DFT results

4H-SiC, vacancy-aluminum pair (V_C–Al_Si), on the hexagonal site of C and the quasi-cubic site of Si, magnetic moment 0 μB at charge +1 and 1 μB at charge 0, metastable configuration at charge +1 by hybrid DFT (HSE06) (remark: such values missed their lab check) → relaxation energy (charge +1, from the geometry of charge 0) 0.48 eV, Huang Rhys factor (charge +1, from the geometry of charge 0) 9.8, effective phonon energy (charge +1, along the +1/0 configuration coordinate) 43 meV, relaxation energy (charge 0, from the geometry of charge +1) 0.42 eV, Huang Rhys factor (charge 0, from the geometry of charge +1) 8.8, effective phonon energy (charge 0, along the +1/0 configuration coordinate) 41 meV